First-principles data

Within HSE, a sodium-on-gallium substitution (NaGa) in hexagonal GaN (charge -1, spin 1/2, about Cs symmetry, nucleus: Ga with 4 N at 1.87 to 1.98 Å, 3.96 Å from the atom with the most spin, mean of 2 alike) (remark: the isotropic part lacks core polarization) is found to have a Fermi contact term for ⁶⁹Ga of -4.69 MHz and a ⁶⁹Ga anisotropic hyperfine parameter b (A∥ = a + 2b) of 0.25 MHz.